Na4Br3Cl (Pm-3m) / WC (remark: doubtful: it includes the strain energy of another functional's geometry) / energy of mixing from NaCl and NaBr in the Fm-3m structure 8.248 meV/atom